First-principles data

HfTiSe3Te in P21/m, In substituting for Ti, 1 in 4 by vdW-DF-cx (remark: doubtful: the average over energy may be far from the value at the Fermi level itself, and can even change the other way) -> electronic DOS in a window of about ±0.4 eV centered on the Fermi energy 0.285 states/eV per atom
WIr2In in P4/mmm, Al_In, 1 in 8 by hybrid DFT (HSE06) -> electronic DOS in a window of about ±0.4 eV centered on the Fermi energy 0.361 states/eV per atom
Al3BN2P2 in P3m1, neutral V_N (next to 1 B), 32-atom cell by r²SCAN-L -> electronic DOS in a window of about ±0.4 eV centered on the Fermi energy 0.135 states/eV per atom
Hf3Co in Cmcm by SOGGA -> electronic DOS in a window of about ±0.4 eV centered on the Fermi energy 1.192 states/eV per atom